Calculated properties

## monoclinic ordered Mg0.25Cd0.25Zn0.5O (space group Pm), +1% biaxial strain in the (010) plane
DFT (PBEsol) results
remark: doubtful
polarization-averaged long-wavelength refractive index: 2.287